Relaxed structures from a DFT study of RhO(EtCp) adsorbed on Rh(100)

They can include metastable forms and reference structures, such as a clean host or a free molecule. Learned potentials proposed many of the starting structures, and made any amorphous part.

A slab (C7H9ORh81), relaxed in rev-vdW-DF2 with the first 48 atoms held:
98
Lattice="10.7803 0 0 0 10.7803 0 0 0 25" pbc="T T F"
Rh 0 0 6
Rh 2.695 0 6
Rh 5.39 0 6
Rh 8.085 0 6
Rh 0 2.695 6
Rh 2.695 2.695 6
Rh 5.39 2.695 6
Rh 8.085 2.695 6
Rh 0 5.39 6
Rh 2.695 5.39 6
Rh 5.39 5.39 6
Rh 8.085 5.39 6
Rh 0 8.085 6
Rh 2.695 8.085 6
Rh 5.39 8.085 6
Rh 8.085 8.085 6
Rh 1.347 1.347 7.906
Rh 4.043 1.347 7.906
Rh 6.738 1.347 7.906
Rh 9.433 1.347 7.906
Rh 1.347 4.043 7.906
Rh 4.043 4.043 7.906
Rh 6.738 4.043 7.906
Rh 9.433 4.043 7.906
Rh 1.347 6.738 7.906
Rh 4.043 6.738 7.906
Rh 6.738 6.738 7.906
Rh 9.433 6.738 7.906
Rh 1.347 9.433 7.906
Rh 4.043 9.433 7.906
Rh 6.738 9.433 7.906
Rh 9.433 9.433 7.906
Rh 0 0 9.811
Rh 2.695 0 9.811
Rh 5.39 0 9.811
Rh 8.085 0 9.811
Rh 0 2.695 9.811
Rh 2.695 2.695 9.811
Rh 5.39 2.695 9.811
Rh 8.085 2.695 9.811
Rh 0 5.39 9.811
Rh 2.695 5.39 9.811
Rh 5.39 5.39 9.811
Rh 8.085 5.39 9.811
Rh 0 8.085 9.811
Rh 2.695 8.085 9.811
Rh 5.39 8.085 9.811
Rh 8.085 8.085 9.811
Rh 1.355 1.338 11.745
Rh 4.033 1.336 11.746
Rh 6.727 1.35 11.724
Rh 9.431 1.354 11.721
Rh 1.348 4.042 11.734
Rh 4.04 4.043 11.733
Rh 6.735 4.042 11.728
Rh 9.431 4.042 11.724
Rh 1.353 6.746 11.742
Rh 4.033 6.749 11.744
Rh 6.728 6.734 11.721
Rh 9.431 6.73 11.72
Rh 1.339 9.434 11.748
Rh 4.04 9.434 11.739
Rh 6.731 9.434 11.721
Rh 9.427 9.434 11.722
Rh 8.075 0.007 13.54
Rh 10.725 0.015 13.547
Rh 8.077 8.077 13.536
Rh 10.726 8.069 13.546
Rh 5.427 0.011 13.577
Rh 2.692 2.701 13.553
Rh 5.395 2.7 13.556
Rh 8.082 2.696 13.553
Rh 10.771 2.703 13.555
Rh 2.691 5.387 13.551
Rh 5.396 5.384 13.555
Rh 8.081 5.389 13.553
Rh 10.771 5.384 13.554
Rh 5.431 8.069 13.567
Rh 2.672 0.068 13.693
Rh 2.667 8.026 13.684
O 2.209 9.439 15.002
Rh 4.126 9.391 15.508
H 6.772 8.228 16.195
H 2.591 6.483 16.336
H 5.094 6.128 16.414
H 6.469 0.122 16.478
C 5.912 8.73 16.638
C 5.756 10.144 16.795
C 4.758 8.069 17.2
H 3.029 5.043 17.282
C 3.095 6.139 17.256
C 4.555 6.587 17.265
C 4.505 10.377 17.46
H 4.089 0.567 17.716
C 3.9 9.103 17.704
H 2.537 6.532 18.119
H 2.919 8.948 18.147
H 5.057 6.215 18.178

A slab (C7H9ORh81), relaxed in rev-vdW-DF2 with the first 48 atoms held:
98
Lattice="10.7803 0 0 0 10.7803 0 0 0 25" pbc="T T F"
Rh 0 0 6
Rh 2.695 0 6
Rh 5.39 0 6
Rh 8.085 0 6
Rh 0 2.695 6
Rh 2.695 2.695 6
Rh 5.39 2.695 6
Rh 8.085 2.695 6
Rh 0 5.39 6
Rh 2.695 5.39 6
Rh 5.39 5.39 6
Rh 8.085 5.39 6
Rh 0 8.085 6
Rh 2.695 8.085 6
Rh 5.39 8.085 6
Rh 8.085 8.085 6
Rh 1.347 1.347 7.906
Rh 4.043 1.347 7.906
Rh 6.738 1.347 7.906
Rh 9.433 1.347 7.906
Rh 1.347 4.043 7.906
Rh 4.043 4.043 7.906
Rh 6.738 4.043 7.906
Rh 9.433 4.043 7.906
Rh 1.347 6.738 7.906
Rh 4.043 6.738 7.906
Rh 6.738 6.738 7.906
Rh 9.433 6.738 7.906
Rh 1.347 9.433 7.906
Rh 4.043 9.433 7.906
Rh 6.738 9.433 7.906
Rh 9.433 9.433 7.906
Rh 0 0 9.811
Rh 2.695 0 9.811
Rh 5.39 0 9.811
Rh 8.085 0 9.811
Rh 0 2.695 9.811
Rh 2.695 2.695 9.811
Rh 5.39 2.695 9.811
Rh 8.085 2.695 9.811
Rh 0 5.39 9.811
Rh 2.695 5.39 9.811
Rh 5.39 5.39 9.811
Rh 8.085 5.39 9.811
Rh 0 8.085 9.811
Rh 2.695 8.085 9.811
Rh 5.39 8.085 9.811
Rh 8.085 8.085 9.811
Rh 1.344 1.337 11.721
Rh 4.045 1.34 11.721
Rh 6.74 1.337 11.724
Rh 9.431 1.345 11.727
Rh 1.34 4.041 11.72
Rh 4.044 4.036 11.722
Rh 6.744 4.041 11.721
Rh 9.432 4.041 11.724
Rh 1.356 6.744 11.742
Rh 4.043 6.729 11.748
Rh 6.728 6.745 11.745
Rh 9.432 6.738 11.734
Rh 1.359 9.423 11.744
Rh 4.044 9.43 11.739
Rh 6.726 9.423 11.747
Rh 9.433 9.43 11.733
Rh 2.687 2.687 13.536
Rh 5.397 2.684 13.54
Rh 2.679 5.336 13.546
Rh 5.405 5.335 13.547
Rh 2.68 0.04 13.566
Rh 5.401 0.036 13.577
Rh 8.09 0.005 13.556
Rh 10.775 0.007 13.554
Rh -0.001 2.692 13.553
Rh 8.086 2.691 13.553
Rh 8.093 5.381 13.555
Rh 10.774 5.38 13.554
Rh 8.091 8.082 13.553
Rh 10.777 8.081 13.552
Rh 2.636 8.056 13.684
Rh 5.457 8.062 13.693
O 4.048 7.599 15.002
Rh 3.999 9.515 15.509
H 2.927 1.423 16.189
H 1.009 8.082 16.322
H 0.758 10.598 16.365
H 5.583 1.013 16.512
C 3.387 0.542 16.636
C 4.792 0.33 16.815
C 0.675 8.612 17.231
H 10.356 8.593 17.242
C 1.183 10.051 17.229
C 2.672 10.194 17.183
C 4.964 9.849 17.478
C 3.663 9.293 17.7
H 5.914 9.394 17.748
H 1.031 8.048 18.106
H 3.463 8.318 18.137
H 0.82 10.581 18.13

A slab (C7H9ORh81), relaxed in rev-vdW-DF2 with the first 48 atoms held:
98
Lattice="10.7803 0 0 0 10.7803 0 0 0 25" pbc="T T F"
Rh 0 0 6
Rh 2.695 0 6
Rh 5.39 0 6
Rh 8.085 0 6
Rh 0 2.695 6
Rh 2.695 2.695 6
Rh 5.39 2.695 6
Rh 8.085 2.695 6
Rh 0 5.39 6
Rh 2.695 5.39 6
Rh 5.39 5.39 6
Rh 8.085 5.39 6
Rh 0 8.085 6
Rh 2.695 8.085 6
Rh 5.39 8.085 6
Rh 8.085 8.085 6
Rh 1.347 1.347 7.906
Rh 4.043 1.347 7.906
Rh 6.738 1.347 7.906
Rh 9.433 1.347 7.906
Rh 1.347 4.043 7.906
Rh 4.043 4.043 7.906
Rh 6.738 4.043 7.906
Rh 9.433 4.043 7.906
Rh 1.347 6.738 7.906
Rh 4.043 6.738 7.906
Rh 6.738 6.738 7.906
Rh 9.433 6.738 7.906
Rh 1.347 9.433 7.906
Rh 4.043 9.433 7.906
Rh 6.738 9.433 7.906
Rh 9.433 9.433 7.906
Rh 0 0 9.811
Rh 2.695 0 9.811
Rh 5.39 0 9.811
Rh 8.085 0 9.811
Rh 0 2.695 9.811
Rh 2.695 2.695 9.811
Rh 5.39 2.695 9.811
Rh 8.085 2.695 9.811
Rh 0 5.39 9.811
Rh 2.695 5.39 9.811
Rh 5.39 5.39 9.811
Rh 8.085 5.39 9.811
Rh 0 8.085 9.811
Rh 2.695 8.085 9.811
Rh 5.39 8.085 9.811
Rh 8.085 8.085 9.811
Rh 9.427 1.349 11.724
Rh 1.348 1.354 11.721
Rh 4.051 4.045 11.717
Rh 6.738 4.036 11.724
Rh 9.428 4.038 11.718
Rh 1.344 4.051 11.709
Rh 1.36 6.74 11.719
Rh 4.065 6.748 11.73
Rh 6.737 6.734 11.727
Rh 9.444 6.727 11.717
Rh 1.366 9.433 11.747
Rh 6.717 9.423 11.745
Rh 9.442 9.43 11.721
Rh 4.042 1.333 11.766
Rh 6.716 1.328 11.761
Rh 4.056 9.446 11.797
Rh 10.75 0.016 13.535
Rh 5.38 2.716 13.55
Rh 10.778 2.712 13.545
Rh 2.688 2.754 13.54
Rh 0.003 5.388 13.547
Rh 2.697 5.388 13.543
Rh 8.097 5.379 13.541
Rh 0.022 8.067 13.534
Rh 2.587 0.114 13.628
Rh 8.099 2.707 13.559
Rh 5.399 5.374 13.55
Rh 2.693 8.009 13.575
Rh 8.112 8.082 13.551
Rh 8.1 10.747 13.584
Rh 5.478 0.039 13.765
Rh 5.455 8.017 13.769
Rh 3.803 9.459 15.314
O 2.332 10.646 15.498
H 7.339 2.542 15.61
C 7.844 8.634 15.551
C 7.838 10.116 15.589
C 6.456 8.178 15.744
C 6.459 10.574 15.848
H 8.67 8.088 16.027
C 5.656 9.35 16.128
H 8.685 10.636 16.056
H 6.263 7.204 16.201
H 5.187 1.437 16.44
C 7.224 2.139 16.647
C 6.182 1.03 16.69
H 8.216 1.805 16.983
H 5.095 9.301 17.103
H 6.915 2.989 17.272
H 6.1 0.679 17.74

A slab (C7H9ORh81), relaxed in rev-vdW-DF2 with the first 48 atoms held:
98
Lattice="10.7803 0 0 0 10.7803 0 0 0 25" pbc="T T F"
Rh 0 0 6
Rh 2.695 0 6
Rh 5.39 0 6
Rh 8.085 0 6
Rh 0 2.695 6
Rh 2.695 2.695 6
Rh 5.39 2.695 6
Rh 8.085 2.695 6
Rh 0 5.39 6
Rh 2.695 5.39 6
Rh 5.39 5.39 6
Rh 8.085 5.39 6
Rh 0 8.085 6
Rh 2.695 8.085 6
Rh 5.39 8.085 6
Rh 8.085 8.085 6
Rh 1.347 1.347 7.906
Rh 4.043 1.347 7.906
Rh 6.738 1.347 7.906
Rh 9.433 1.347 7.906
Rh 1.347 4.043 7.906
Rh 4.043 4.043 7.906
Rh 6.738 4.043 7.906
Rh 9.433 4.043 7.906
Rh 1.347 6.738 7.906
Rh 4.043 6.738 7.906
Rh 6.738 6.738 7.906
Rh 9.433 6.738 7.906
Rh 1.347 9.433 7.906
Rh 4.043 9.433 7.906
Rh 6.738 9.433 7.906
Rh 9.433 9.433 7.906
Rh 0 0 9.811
Rh 2.695 0 9.811
Rh 5.39 0 9.811
Rh 8.085 0 9.811
Rh 0 2.695 9.811
Rh 2.695 2.695 9.811
Rh 5.39 2.695 9.811
Rh 8.085 2.695 9.811
Rh 0 5.39 9.811
Rh 2.695 5.39 9.811
Rh 5.39 5.39 9.811
Rh 8.085 5.39 9.811
Rh 0 8.085 9.811
Rh 2.695 8.085 9.811
Rh 5.39 8.085 9.811
Rh 8.085 8.085 9.811
Rh 1.348 1.347 11.734
Rh 4.052 1.341 11.744
Rh 9.424 1.342 11.742
Rh 6.737 1.357 11.748
Rh 1.348 4.044 11.724
Rh 4.036 4.044 11.721
Rh 6.737 4.049 11.722
Rh 9.44 4.044 11.72
Rh 1.348 6.74 11.728
Rh 4.04 6.749 11.724
Rh 6.736 6.745 11.722
Rh 9.436 6.748 11.721
Rh 1.347 9.435 11.733
Rh 4.054 9.442 11.746
Rh 6.736 9.435 11.739
Rh 9.421 9.442 11.744
Rh 8.101 2.749 13.546
Rh 5.375 2.75 13.547
Rh 5.384 5.401 13.54
Rh 8.093 5.398 13.536
Rh 0.003 0.005 13.551
Rh 2.689 0.004 13.553
Rh 0.006 2.705 13.554
Rh 2.687 2.704 13.555
Rh 0.001 5.394 13.553
Rh 2.694 5.394 13.553
Rh 5.379 8.049 13.577
Rh 8.101 8.045 13.568
Rh 0.006 8.08 13.555
Rh 2.69 8.08 13.556
Rh 5.321 0.023 13.692
Rh 8.144 0.029 13.684
O 6.731 0.489 14.999
Rh 6.776 9.353 15.507
H 8.006 6.744 16.213
H 9.618 0.191 16.357
H 5.32 6.967 16.458
H 10.051 8.484 16.463
C 7.473 7.589 16.647
C 6.052 7.703 16.784
C 8.09 8.763 17.217
C 9.564 9.014 17.302
C 9.964 10.487 17.286
H 0.278 10.588 17.328
C 5.772 8.947 17.445
H 4.786 9.334 17.686
C 7.023 9.59 17.707
H 9.542 0.261 18.138
H 9.938 8.532 18.225
H 7.142 10.576 18.15

A slab (C7H9ORh81), relaxed in rev-vdW-DF2 with the first 48 atoms held:
98
Lattice="10.7803 0 0 0 10.7803 0 0 0 25" pbc="T T F"
Rh 0 0 6
Rh 2.695 0 6
Rh 5.39 0 6
Rh 8.085 0 6
Rh 0 2.695 6
Rh 2.695 2.695 6
Rh 5.39 2.695 6
Rh 8.085 2.695 6
Rh 0 5.39 6
Rh 2.695 5.39 6
Rh 5.39 5.39 6
Rh 8.085 5.39 6
Rh 0 8.085 6
Rh 2.695 8.085 6
Rh 5.39 8.085 6
Rh 8.085 8.085 6
Rh 1.347 1.347 7.906
Rh 4.043 1.347 7.906
Rh 6.738 1.347 7.906
Rh 9.433 1.347 7.906
Rh 1.347 4.043 7.906
Rh 4.043 4.043 7.906
Rh 6.738 4.043 7.906
Rh 9.433 4.043 7.906
Rh 1.347 6.738 7.906
Rh 4.043 6.738 7.906
Rh 6.738 6.738 7.906
Rh 9.433 6.738 7.906
Rh 1.347 9.433 7.906
Rh 4.043 9.433 7.906
Rh 6.738 9.433 7.906
Rh 9.433 9.433 7.906
Rh 0 0 9.811
Rh 2.695 0 9.811
Rh 5.39 0 9.811
Rh 8.085 0 9.811
Rh 0 2.695 9.811
Rh 2.695 2.695 9.811
Rh 5.39 2.695 9.811
Rh 8.085 2.695 9.811
Rh 0 5.39 9.811
Rh 2.695 5.39 9.811
Rh 5.39 5.39 9.811
Rh 8.085 5.39 9.811
Rh 0 8.085 9.811
Rh 2.695 8.085 9.811
Rh 5.39 8.085 9.811
Rh 8.085 8.085 9.811
Rh 1.352 1.337 11.716
Rh 4.046 1.346 11.718
Rh 6.738 1.328 11.748
Rh 9.434 1.341 11.734
Rh 1.348 4.045 11.715
Rh 4.041 4.044 11.712
Rh 6.735 4.035 11.716
Rh 9.429 4.022 11.724
Rh 1.342 6.741 11.73
Rh 4.038 6.74 11.724
Rh 6.747 6.743 11.735
Rh 9.44 6.726 11.736
Rh 1.329 9.424 11.744
Rh 4.044 9.437 11.732
Rh 6.739 9.414 11.744
Rh 9.422 9.451 11.752
Rh 2.696 0.009 13.549
Rh 0.03 2.687 13.535
Rh 2.696 2.694 13.544
Rh 5.361 2.72 13.534
Rh 0.02 5.342 13.546
Rh 8.069 5.342 13.539
Rh 2.703 5.383 13.549
Rh 5.379 5.382 13.548
Rh 5.371 8.059 13.55
Rh 0.043 0.041 13.589
Rh 8.099 2.749 13.607
Rh 8.027 8.014 13.646
Rh 2.692 8.082 13.55
Rh 5.329 10.767 13.591
Rh 8.033 0.037 13.675
Rh 0.055 8.073 13.693
O 9.422 7.539 15.002
Rh 9.424 9.503 15.402
C 8.037 1.27 15.466
H 7.764 2.369 15.528
C 6.977 0.264 15.56
H 5.909 0.577 15.603
H 6.277 8.27 16.07
C 9.148 0.782 16.314
H 10.021 1.389 16.547
C 7.46 9.991 16.489
C 6.603 8.856 16.955
H 4.704 9.937 17.075
C 8.664 10.465 17.107
H 7.203 8.172 17.576
C 5.358 9.33 17.719
H 9.108 10.08 18.027
H 4.772 8.465 18.061
H 5.632 9.932 18.598

A slab (C7H9ORh81), relaxed in rev-vdW-DF2 with the first 48 atoms held:
98
Lattice="10.7803 0 0 0 10.7803 0 0 0 25" pbc="T T F"
Rh 0 0 6
Rh 2.695 0 6
Rh 5.39 0 6
Rh 8.085 0 6
Rh 0 2.695 6
Rh 2.695 2.695 6
Rh 5.39 2.695 6
Rh 8.085 2.695 6
Rh 0 5.39 6
Rh 2.695 5.39 6
Rh 5.39 5.39 6
Rh 8.085 5.39 6
Rh 0 8.085 6
Rh 2.695 8.085 6
Rh 5.39 8.085 6
Rh 8.085 8.085 6
Rh 1.347 1.347 7.906
Rh 4.043 1.347 7.906
Rh 6.738 1.347 7.906
Rh 9.433 1.347 7.906
Rh 1.347 4.043 7.906
Rh 4.043 4.043 7.906
Rh 6.738 4.043 7.906
Rh 9.433 4.043 7.906
Rh 1.347 6.738 7.906
Rh 4.043 6.738 7.906
Rh 6.738 6.738 7.906
Rh 9.433 6.738 7.906
Rh 1.347 9.433 7.906
Rh 4.043 9.433 7.906
Rh 6.738 9.433 7.906
Rh 9.433 9.433 7.906
Rh 0 0 9.811
Rh 2.695 0 9.811
Rh 5.39 0 9.811
Rh 8.085 0 9.811
Rh 0 2.695 9.811
Rh 2.695 2.695 9.811
Rh 5.39 2.695 9.811
Rh 8.085 2.695 9.811
Rh 0 5.39 9.811
Rh 2.695 5.39 9.811
Rh 5.39 5.39 9.811
Rh 8.085 5.39 9.811
Rh 0 8.085 9.811
Rh 2.695 8.085 9.811
Rh 5.39 8.085 9.811
Rh 8.085 8.085 9.811
Rh 6.714 1.339 11.748
Rh 1.363 1.35 11.726
Rh 9.437 1.357 11.719
Rh 1.349 4.044 11.716
Rh 4.048 4.044 11.725
Rh 6.735 4.044 11.722
Rh 9.43 4.041 11.716
Rh 1.362 6.735 11.727
Rh 6.711 6.746 11.743
Rh 9.439 6.726 11.714
Rh 1.343 9.432 11.713
Rh 6.716 9.435 11.736
Rh 9.433 9.434 11.707
Rh 4.041 1.326 11.759
Rh 4.037 6.758 11.758
Rh 4.069 9.432 11.772
Rh 10.751 0.024 13.524
Rh 0.001 2.707 13.546
Rh 2.689 2.711 13.545
Rh 2.689 5.375 13.547
Rh 8.092 5.383 13.54
Rh 10.774 5.378 13.548
Rh 8.107 8.096 13.545
Rh 10.749 8.062 13.523
Rh 2.632 0.077 13.639
Rh 5.382 2.718 13.554
Rh 8.097 2.712 13.553
Rh 5.394 5.374 13.56
Rh 2.628 8.008 13.639
Rh 8.107 10.763 13.557
Rh 5.507 0.082 13.788
Rh 5.504 8.014 13.786
O 2.004 9.433 14.923
Rh 3.987 9.436 15.269
C 7.877 8.698 15.536
C 7.894 10.18 15.568
H 7.859 2.423 15.718
C 6.486 8.266 15.787
C 6.533 10.659 15.887
H 8.706 8.145 16.004
H 8.764 10.69 16.005
H 5.434 1.722 16.19
H 6.311 7.292 16.253
C 5.743 9.458 16.266
C 6.294 1.186 16.632
C 7.481 2.135 16.73
H 7.192 3.069 17.231
H 8.33 1.695 17.272
H 5.304 9.434 17.286
H 5.966 0.919 17.656

A slab (C7H9ORh81), relaxed in rev-vdW-DF2 with the first 48 atoms held:
98
Lattice="10.7803 0 0 0 10.7803 0 0 0 25" pbc="T T F"
Rh 0 0 6
Rh 2.695 0 6
Rh 5.39 0 6
Rh 8.085 0 6
Rh 0 2.695 6
Rh 2.695 2.695 6
Rh 5.39 2.695 6
Rh 8.085 2.695 6
Rh 0 5.39 6
Rh 2.695 5.39 6
Rh 5.39 5.39 6
Rh 8.085 5.39 6
Rh 0 8.085 6
Rh 2.695 8.085 6
Rh 5.39 8.085 6
Rh 8.085 8.085 6
Rh 1.347 1.347 7.906
Rh 4.043 1.347 7.906
Rh 6.738 1.347 7.906
Rh 9.433 1.347 7.906
Rh 1.347 4.043 7.906
Rh 4.043 4.043 7.906
Rh 6.738 4.043 7.906
Rh 9.433 4.043 7.906
Rh 1.347 6.738 7.906
Rh 4.043 6.738 7.906
Rh 6.738 6.738 7.906
Rh 9.433 6.738 7.906
Rh 1.347 9.433 7.906
Rh 4.043 9.433 7.906
Rh 6.738 9.433 7.906
Rh 9.433 9.433 7.906
Rh 0 0 9.811
Rh 2.695 0 9.811
Rh 5.39 0 9.811
Rh 8.085 0 9.811
Rh 0 2.695 9.811
Rh 2.695 2.695 9.811
Rh 5.39 2.695 9.811
Rh 8.085 2.695 9.811
Rh 0 5.39 9.811
Rh 2.695 5.39 9.811
Rh 5.39 5.39 9.811
Rh 8.085 5.39 9.811
Rh 0 8.085 9.811
Rh 2.695 8.085 9.811
Rh 5.39 8.085 9.811
Rh 8.085 8.085 9.811
Rh 1.352 1.336 11.726
Rh 9.425 1.348 11.717
Rh 4.046 1.35 11.74
Rh 6.721 1.365 11.741
Rh 1.352 4.031 11.718
Rh 4.055 4.034 11.717
Rh 6.731 4.041 11.748
Rh 9.434 4.052 11.729
Rh 4.055 6.733 11.721
Rh 6.746 6.732 11.729
Rh 1.337 6.75 11.745
Rh 4.032 9.429 11.73
Rh 6.736 9.442 11.718
Rh 9.438 9.428 11.74
Rh 9.444 6.745 11.762
Rh 1.34 9.421 11.763
Rh 10.769 2.691 13.54
Rh 5.396 8.101 13.542
Rh 8.036 8.099 13.548
Rh 8.074 0.009 13.551
Rh 10.773 0.048 13.551
Rh 2.691 2.698 13.591
Rh 8.106 2.681 13.553
Rh 10.775 5.337 13.586
Rh 2.729 5.357 13.582
Rh 5.386 5.407 13.612
Rh 8.104 5.394 13.56
Rh 2.744 8.096 13.592
Rh 2.699 10.769 13.553
Rh 5.392 10.766 13.554
Rh 5.403 2.682 13.684
Rh 10.723 8.14 13.667
Rh 1.425 6.644 15.392
C 3.242 4.848 15.544
O 0.122 7.948 15.545
C 3.072 3.364 15.573
C 4.707 5.115 15.621
C 4.415 2.78 15.674
H 7.8 5.417 15.726
C 5.402 3.835 15.75
H 7.34 2.897 15.949
H 4.576 1.793 16.112
H 2.227 2.92 16.111
H 5.07 6.015 16.125
H 2.611 5.411 16.321
C 6.723 3.656 16.473
C 7.542 4.919 16.693
H 8.493 4.685 17.19
H 7.007 5.668 17.295
H 6.488 3.204 17.456
